DFT results

I adsorbed on clean Ge(100)-p(2×2) with tilted dimers, 12.5 atoms/nm² (1.28 nm² cell) was studied in r²SCAN+rVV10 (remark: a lower structure may exist; a rebuilt layer, which a real surface needn't reach; from a provisional projection), where its mean ICOHP before the modification step for the back bonds to germanium that remain intact, at a lifted surface germanium atom bonded to 2 of the added iodine atoms equals -4.65 eV and its post-modification mean ICOHP of intact back-bonds to Ge, for lifted surface Ge bonded to 2 added I equals -4.16 eV.